Simulation summary

DFT (r2SCAN) predicts that orthorhombic SrHfSnS5 in P2_12_12_1 has a magnetic moment of 0.00 μB per atom. DFT (r2SCAN) predicts that rhombohedral Cu3GaO3 in R-3m has a crystal density of 6.37 g/cm³, an energy above the convex hull of competing phases of 57 meV atom⁻¹, a cohesion energy of 4.32 eV atom⁻¹ and a DOS at EF of 0.23 per eV per atom. LAK gives monoclinic Au2P2S6 in C2/c a crystal density of 3.62 g/cm³. r²SCAN+rVV10 gives monoclinic SnMo2O7 in P2_1/c a V/N of 11.7 Å³/atom.